DFT results

* A15 triniobium tin: r²SCAN (remark: the magnetic order is undecided) largest atomic moment 0.10 μB, magnetisation 0.08 T, size of the spin polarisation at Fermi level 19 %, lead of parallel spins over the best other order 2 meV per magnetic atom
* chalcopyrite BeSnAs2: r²SCAN+rVV10 binding energy of a hydrogen-like donor 27.5 meV, orbital radius of a hydrogen-like donor 19.3 Å, static permittivity that screens a point charge 13.2
* Hf6Rh7Al16 (Fm-3m), (111) surface: r²SCAN surface energy 1.9 J/m²
* LaAg (Pm-3m), (221) surface: LDA (remark: perhaps lowered by a distortion) surface energy 1.0 J/m²
* ordered Mg0.75Hg0.25Te (P-43m): DD-RSH-CAM with spin-orbit coupling calculated excess of the least direct gap over the band gap by DD-RSH-CAM 0.00 eV
* Sc3Zr (Pm-3m): r²SCAN (remark: the magnetic order is undecided) largest atomic moment 0.29 μB, magnetisation 0.00 T, size of the spin polarisation at Fermi level 0.00 %, lead of parallel spins over the best other order -1 meV per magnetic atom
* Tl2NbOF5 (I4mm): HSE06+D3 calculated band gap 5.6 eV
* ordered Sc1.5In0.5N (P63/mmc), (0001) surface: r²SCAN (remark: on the Sc side of (0001), next to Sc) energy of H2's fragments side by side in r2SCAN -2.41 eV
* zinc pyrovanadate (P-1): r²SCAN energy of formation -2.2 eV per atom
* cubic double perovskite barium holmium tantalate: an optimally tuned hybrid (remark: 4f levels left out) calculated band gap 5.7 eV
* Ti2VO5 (Cmcm): r²SCAN density 4.11 g/cm³, energy above competing phases 25 meV/atom, cohesive energy 6.62 eV/atom, states at Fermi level 0.19 per eV per atom
* ScIrO4 (P2/c), neutral oxygen vacancy (VO), O-rich: r²SCAN defect formation energy 3.0 eV
* Na5Ru19P12 (P-62m): r²SCAN density 7.64 g/cm³, energy above competing phases 41 meV/atom, cohesive energy 5.13 eV/atom, states at Fermi level 0.57 per eV per atom
* BeZnSi2P4 (I-4), Te on P's site: a hydrogen-like model (on r²SCAN's band mass) (remark: a hydrogen-like estimate) defect's donor level by HSE06, below the conduction-band bottom 0.05 eV, defect's deepest level by HSE06, from the nearer band edge 0.05 eV
* Ag8SnGe3Se4S8 (Cm): r²SCANh net moment 0.0 μB per atom
* Ti3Zn2Ga (Cmmm): PBEsol volume 15 Å³ per atom